Simulation summary

formula  case  method  remark  result
ferroelectric o-phase (Pca21) Hf0.5Zr0.5O2 (001) layer between two grounded Mo (110) contacts  8 cation planes thick, ordered alloy, bcc Mo strained to fit the film, abrupt single-domain model, polarization counted from cubic fluorite, with 1 O removed for each outermost cation at its top interface, at the bottom electrode  RPBE on r2SCAN+rVV10 geometries  the same calculation in r2SCAN+rVV10 missed its lab check; includes any change in the interface's bonding  change in the electron barrier on polarization switching (pointing away from the electrode minus toward it) -0.22 eV
SiO2 (amorphous, surface OH: 4.1 nm⁻²)  band of the O-H stretch of OH bonded to Hf (one mode per cell) at the reacting site after the step (O)2HfCl2* + H2O → (O)2HfCl(OH)* + HCl (earlier: HfCl4 binds at O-H and loses Cl as HCl, then the grafted group loses Cl as HCl to another O-H), 1.5 nm² cell  rev-vdW-DF2  such values missed their lab check in r2SCAN+rVV10; one small patch, and a learned potential made the glass; the product may have lower forms  harmonic wavenumber 3761 cm-1
amorphous In-Ga mixed oxide with a molar In-to-Ga ratio of 1:2  O atom (bonded to 1 In and 2 Ga at 1.82 to 2.18 Å), defect-free, quenched sample 8  r2SCAN  such values missed their lab check; a learned potential made the glass  quadrupole coupling C_Q of ¹⁷O 6.07 MHz; field-gradient asymmetry η 0.15
F-terminated amorphous HfO2 (6.7 F nm⁻²)  C atom (bonded to H and 2 C) of intact adsorbed acetylacetone (enol), coverage 0.84 per nm²  r2SCAN ΔSCF on r2SCAN+rVV10 geometries  its lab check passed, but had no case like this; one small patch, and a learned potential made the glass; the surface is metastable, as it has a lower form  core-level C 1s binding energy (from the vacuum level of the adsorbate-free surface, calibrated to one measured line) 290.98 eV
RuCl(CO)3* + AlH3Cl* → RuHCl(CO)3* + AlH2Cl* step on the (110) surface of RuAl with mixed Al/Ru termination  -  r2SCAN+rVV10//rev-vdW-DF2  the same calculation in rev-vdW-DF2 missed its lab check; the slab's lower magnetic state isn't used; further bonds break past the saddle  activation barrier from the separately adsorbed reactants 0.94 eV
amorphous In-Zn mixed oxide with a molar In-to-Zn ratio of 1:5  O atom (bonded to 1 In and 3 Zn at 1.94 to 2.33 Å), defect-free, quenched sample 6  r2SCAN  such values missed their lab check; a learned potential made the glass  quadrupole coupling C_Q of ¹⁷O -2.41 MHz; field-gradient asymmetry η 0.69
BH3* dissociation to BH2* + H* on O/Ru(0001) with 11.8 O atoms/nm²  1.02 nm² cell  optB88-vdW//rev-vdW-DF2  the same calculation in rev-vdW-DF2 missed its lab check on clean surfaces' barriers; any barrier to entering the layer is left out  energy of the transition state relative to the gas-phase reactant -1.07 eV
V at the coincidence interface of Cu(111) with Ti-terminated TiN(111)  substituting for Cu 1.1 Å from the interface plane, one solute atom per 0.66 nm², matched at 4:3 surface cells, rotated by 30°, TiN strained by -2.4% and -2.4%  r2SCAN  not checked against measurements; an idealized interface, with no sites tried inside the TiN  segregation energy from a substitutional site in bulk Cu (negative if bound) -0.25 eV